- orthorhombic Ag₃NbS₂Te₂ [Cmm2, #35]: PBEsol formation enthalpy -0.35 eV atom⁻¹